* 3C-SiC, Pt dopant on a Si site (PtSi), charge state +2, free-carrier scattering neglected: PBEsol (partly with r2SCAN force constants) + T-matrix and Boltzmann transport (remark: the same calculation in r2SCAN missed its lab check on dopants that give free carriers; the defect's scattering is probably a little low; from a small supercell, whose images affect the defect strongly) 300 K lattice thermal conductivity at a defect density of 1E17 cm-3 478 W/(m·K), 300 K lattice thermal conductivity at a defect density of 1E18 cm-3 451 W/(m·K), κ_L at 300 K with 1 × 10¹⁹ defects/cm³ 350 W/(m·K), κ_L at 300 K with 1 × 10²⁰ defects/cm³ 156 W/(m·K)